Simulation summary

1. thermal ALD of TiSi2 on Si-terminated C49-TiSi2(021) (axes a < c < b) from TiI4, then SiH3N(CH3)2, doses: 10 Pa for 2 s then 100 Pa for 10 s, with 5 s purges: a mean-field microkinetic model on r2SCAN+rVV10//rev-vdW-DF2 (worse than guessing on published processes) (remark: this model missed its lab check; some by-products' volatility is assumed; saturation is unsure, as dense layers rebuild the surface; no growth of TiSi2, with solid SiC favoured; that may be false, as this functional puts deposition too far uphill) net number of Si atoms deposited per unit area per cycle at 100 °C 0.00 atoms/nm², net number of Ti atoms deposited per unit area per cycle at 100 °C 0.00 atoms/nm²